Computed values

Q: What does r2SCAN with a full core hole give for an O atom (neighbours Ga at 1.89 Å (which has 4 O), Zn at 1.95 Å (4 O), Ga at 1.95 Å (5 O); 2.87 Å from the defect) at an O vacancy (charge +2; the missing O was bonded to 1 In, 1 Ga and 2 Zn; nearest metals Zn at 2.6 Å, Zn at 2.9 Å, Ga at 3.1 Å, In at 3.1 Å and In at 3.4 Å) in amorphous phase of In-Ga-Zn-O with 3:1:2 cation stoichiometry (remark: such values missed their lab check; a learned potential made the glass; includes a lasting rearrangement of the glass)?
A: The O K-edge XAS onset shift vs. the same atom in the defect-free structure is -0.31 eV and the shift of the intensity-weighted mean energy of the O K-edge absorption vs. the same atom with the defect absent is 0.23 eV.

Task: estimate the LAK with a full core hole on r2SCAN geometries result for an O atom (neighbours Ga at 1.85 Å (which has 4 O), Ga at 1.95 Å (5 O), In at 2.10 Å (5 O); 2.66 Å from the defect) at an O vacancy (charge 0; the missing O was bonded to 3 In and 1 Ga; nearest metals Ga at 1.6 Å, In at 1.8 Å, In at 2.6 Å, In at 2.7 Å and Ga at 3.2 Å) in amorphous phase of In-Ga-Zn-O with 1:4:1 cation stoichiometry (remark: such values missed their lab check; a learned potential made the glass).
Answer: O K-edge XAS onset shift vs. the same atom in the defect-free structure -0.13 eV and shift of the intensity-weighted mean energy of the O K-edge absorption vs. the same atom with the defect absent -0.02 eV

Q: What does r2SCAN with half a core hole give for an O atom (neighbours In at 2.14 Å (which has 5 O), In at 2.15 Å (6 O), In at 2.21 Å (5 O), In at 2.38 Å (6 O); 2.42 Å from the defect) at an O vacancy (charge 0; the missing O was bonded to 4 In; nearest metals In at 2.0 Å, In at 2.2 Å, In at 2.5 Å, In at 2.5 Å and In at 3.4 Å) in In2O3 with an amorphous structure (remark: such values missed their lab check; a learned potential made the glass; it may ionize in a larger cell)?
A: The O K-edge XAS onset shift vs. the same atom in the defect-free structure is -0.98 eV and the shift of the intensity-weighted mean energy of the O K-edge absorption vs. the same atom with the defect absent is -0.35 eV.

Q: What does LAK with a full core hole on r2SCAN geometries give for an O atom (neighbours Zn at 1.93 Å (which has 4 O), Zn at 2.01 Å (5 O), Zn at 2.10 Å (4 O), In at 2.14 Å (5 O); 2.03 Å from the defect) at an O vacancy (charge +2; the missing O was bonded to 2 In and 2 Zn; nearest metals In at 2.4 Å, In at 2.4 Å, Zn at 2.5 Å, Zn at 2.5 Å and Zn at 2.8 Å) in amorphous In-Zn-O with In:Zn = 1:2 (remark: such values missed their lab check; a learned potential made the glass; includes a lasting rearrangement of the glass)?
A: The O K-edge XAS onset shift vs. the same atom in the defect-free structure is 0.19 eV and the shift of the intensity-weighted mean energy of the O K-edge absorption vs. the same atom with the defect absent is -0.53 eV.

Task: estimate the LAK with a full core hole on r2SCAN geometries result for an O atom (of a hydroxyl; neighbours Ga at 1.94 Å (which has 4 O), Zn at 2.19 Å (5 O), Zn at 2.31 Å (4 O); H at 0.973 Å; 0.97 Å from the defect) at interstitial H (charge +1; as a hydroxyl; nearest metals Zn at 2.4 Å, Ga at 2.5 Å, In at 2.7 Å, Zn at 2.8 Å and Ga at 3.1 Å) in amorphous phase of In-Ga-Zn-O with 2:1:1 cation stoichiometry (remark: such values missed their lab check; a learned potential made the glass).
Answer: O K-edge XAS onset shift vs. the same atom in the defect-free structure 1.71 eV and shift of the intensity-weighted mean energy of the O K-edge absorption vs. the same atom with the defect absent 0.71 eV

Task: estimate the r2SCAN with half a core hole result for an O atom (neighbours Zn at 1.86 Å (which has 3 O), Ga at 1.87 Å (4 O), Ga at 1.89 Å (4 O); 3.33 Å from the defect) at an O vacancy (charge +2; the missing O was bonded to 2 In and 1 Ga; nearest metals In at 2.3 Å, In at 2.3 Å, Ga at 3.2 Å, Ga at 3.3 Å and Ga at 3.3 Å) in amorphous phase of In-Ga-Zn-O with 1:1:2 cation stoichiometry (remark: such values missed their lab check; a learned potential made the glass; includes a lasting rearrangement of the glass).
Answer: O K-edge XAS onset shift vs. the same atom in the defect-free structure -0.35 eV and shift of the intensity-weighted mean energy of the O K-edge absorption vs. the same atom with the defect absent -0.04 eV

Q: What does LAK with a full core hole on r2SCAN geometries give for an O atom (of a hydroxyl; neighbours In at 2.09 Å (which has 5 O), In at 2.16 Å (6 O); H at 0.986 Å; 0.99 Å from the defect) at interstitial H (charge +1; as a hydroxyl; nearest metals Ga at 2.4 Å, In at 2.5 Å, In at 2.5 Å, Zn at 2.7 Å and Ga at 2.9 Å) in amorphous phase of In-Ga-Zn-O with 1:3:2 cation stoichiometry (remark: such values missed their lab check; a learned potential made the glass)?
A: The O K-edge XAS onset shift vs. the same atom in the defect-free structure is 2.60 eV and the shift of the intensity-weighted mean energy of the O K-edge absorption vs. the same atom with the defect absent is 1.45 eV.

Task: estimate the r2SCAN with a full core hole result for an O atom (neighbours Ga at 1.80 Å (which has 3 O), Ga at 1.86 Å (4 O), Zn at 1.99 Å (4 O); 2.76 Å from the defect) at an O vacancy (charge +2; the missing O was bonded to 2 Ga and 1 Zn; nearest metals Ga at 2.1 Å, Zn at 2.6 Å, Zn at 3.0 Å, Ga at 3.3 Å and Zn at 3.4 Å) in amorphous Ga-Zn-O with Ga:Zn = 1:5 (remark: such values missed their lab check; a learned potential made the glass).
Answer: O K-edge XAS onset shift vs. the same atom in the defect-free structure -0.53 eV and shift of the intensity-weighted mean energy of the O K-edge absorption vs. the same atom with the defect absent -0.06 eV

Q: What does r2SCAN with half a core hole give for an O atom (of a hydroxyl; neighbours Ga at 2.01 Å (which has 5 O), In at 2.18 Å (6 O), In at 2.38 Å (6 O); H at 0.972 Å; 0.97 Å from the defect) at interstitial H (charge +1; as a hydroxyl; nearest metals Ga at 2.5 Å, In at 2.6 Å, In at 2.8 Å, In at 2.8 Å and In at 3.1 Å) in amorphous phase of In-Ga-Zn-O with 2:3:1 cation stoichiometry (remark: such values missed their lab check; a learned potential made the glass)?
A: The O K-edge XAS onset shift vs. the same atom in the defect-free structure is 2.48 eV and the shift of the intensity-weighted mean energy of the O K-edge absorption vs. the same atom with the defect absent is 1.29 eV.

Task: estimate the r2SCAN with half a core hole result for an O atom (neighbours Ga at 1.91 Å (which has 4 O), Ga at 1.92 Å (4 O), In at 2.26 Å (5 O); 1.64 Å from the defect) at an O vacancy (charge +2; the missing O was bonded to 3 Ga; nearest metals Ga at 1.9 Å, Ga at 2.1 Å, Ga at 2.4 Å, Ga at 3.1 Å and In at 3.3 Å) in amorphous In-Ga-O with In:Ga = 1:2 (remark: such values missed their lab check; a learned potential made the glass).
Answer: O K-edge XAS onset shift vs. the same atom in the defect-free structure 0.81 eV and shift of the intensity-weighted mean energy of the O K-edge absorption vs. the same atom with the defect absent 0.05 eV

Task: estimate the r2SCAN with half a core hole result for an O atom (neighbours Ga at 1.88 Å (which has 4 O), Ga at 1.91 Å (4 O), In at 2.29 Å (5 O); 2.28 Å from the defect) at an O vacancy (charge +2; the missing O was bonded to 2 In and 1 Ga; nearest metals In at 1.9 Å, In at 2.5 Å, Ga at 2.7 Å, Ga at 3.4 Å and In at 3.8 Å) in InGaZnO4 (amorphous, low density, 4.75 g/cm³) (remark: such values missed their lab check; a learned potential made the glass).
Answer: O K-edge XAS onset shift vs. the same atom in the defect-free structure -0.82 eV and shift of the intensity-weighted mean energy of the O K-edge absorption vs. the same atom with the defect absent -0.59 eV

Task: estimate the r2SCAN with half a core hole result for an O atom (neighbours In at 2.09 Å (which has 6 O), In at 2.11 Å (6 O), In at 2.19 Å (5 O); 3.45 Å from the defect) at an O vacancy (charge 0; the missing O was bonded to 4 In; nearest metals In at 2.1 Å, In at 2.2 Å, In at 2.6 Å, In at 2.7 Å and Zn at 3.3 Å) in amorphous In-Zn oxide (In:Zn = 5:1) (remark: such values missed their lab check; a learned potential made the glass; the structure isn't a minimum in HSE06).
Answer: O K-edge XAS onset shift vs. the same atom in the defect-free structure -0.53 eV and shift of the intensity-weighted mean energy of the O K-edge absorption vs. the same atom with the defect absent 0.35 eV